DFT results

At the r²SCAN+rVV10 level, monoclinic In2SnBi2 [C2/m] shows an interband ε2 (0.5 eV) of 101, an interband ε2 (0.75 eV) of 42, an interband ε2 (1 eV) of 23, an interband ε2 (1.25 eV) of 21, an interband ε2 (1.5 eV) of 20 and an interband ε2 (2 eV) of 19. According to DFT (r2SCAN), ZrRh2Au [P4/mmm] has a reflectance (450 nm) of 60 %, a reflectance (550 nm) of 59 %, a reflectance (633 nm) of 57 % and a reflectance (650 nm) of 56 %. According to hybrid DFT (HSE06), CaMnF4 [C2/c] has a calculated least direct gap of 5.56 eV. At the r²SCAN+rVV10 level, rhombohedral Y3Se [R-3m] shows a volume of 29.7 Å³ per atom.